Simulation summary

Within r²SCAN, amorphous AlSrON (40.9 at.% Al, 3.1 at.% Sr, 39.2 at.% O and 16.8 at.% N) (remark: a learned potential made the glass) is found to have a static dielectric constant of 9.148.

amorphous SiBZrON (23.8 at.% Si, 7.5 at.% B, 4.3 at.% Zr, 58.7 at.% O and 5.8 at.% N) was studied in r²SCAN (remark: a learned potential made the glass), where its static dielectric constant equals 4.902.

amorphous Te-Ge-Si-Se (19 at.% Ge, 8 at.% Si and 7 at.% Se, balance Te) was studied in r²SCAN (remark: a learned potential made the glass), where its static dielectric constant equals 20.918.

amorphous boron silicon oxide (Si/(B+Si) = 0.38) was studied in r²SCAN (remark: a learned potential made the glass), where its static dielectric constant equals 3.870.

amorphous IGTO (Sn:Ga:In = 69:25:6) was studied in r²SCAN (remark: a learned potential made the glass), where its static dielectric constant equals 13.572.

Within r²SCAN, amorphous Si74Al18Zr8 oxynitride with 74% N (remark: a learned potential made the glass) is found to have a static dielectric constant of 9.095.

Within r²SCAN, amorphous Hf83Ta12Si5 oxide (remark: a learned potential made the glass) is found to have a static dielectric constant of 17.644.

amorphous Si37C31H18N14 at 2.300 g/cm³ was studied in r²SCAN (remark: a learned potential made the glass), where its static dielectric constant equals 8.387.

amorphous tantalum aluminum oxide (Al/(Ta+Al) = 0.48) was studied in r²SCAN (remark: a learned potential made the glass), where its static dielectric constant equals 12.702.

amorphous Se-Ge-Si-Sb (20 at.% Ge, 16 at.% Si and 7 at.% Sb, balance Se) was studied in r²SCAN (remark: a learned potential made the glass), where its static dielectric constant equals 12.376.

Within r²SCAN, amorphous Ta54Te46 oxide (remark: a learned potential made the glass) is found to have a static dielectric constant of 19.173.

Within r²SCAN, amorphous aluminum germanium boron oxide (Ge/(Al+Ge+B) = 0.35, B/(Al+Ge+B) = 0.07) (remark: a learned potential made the glass) is found to have a static dielectric constant of 9.313.

Within r²SCAN, amorphous Se-Ge-In (19 at.% Ge and 13 at.% In, balance Se) (remark: a learned potential made the glass) is found to have a static dielectric constant of 12.692.

amorphous Sn74Ga18Zn8 oxide was studied in r²SCAN (remark: a learned potential made the glass), where its static dielectric constant equals 14.622.

amorphous aluminum silicon boron calcium oxide (Si/(Al+Si+B+Ca) = 0.27, B/(Al+Si+B+Ca) = 0.23, Ca/(Al+Si+B+Ca) = 0.21) was studied in r²SCAN (remark: a learned potential made the glass), where its static dielectric constant equals 6.729.

amorphous Si70N13O9H8 at 2.172 g/cm³ was studied in r²SCAN (remark: a learned potential made the glass), where its static dielectric constant equals 11.915.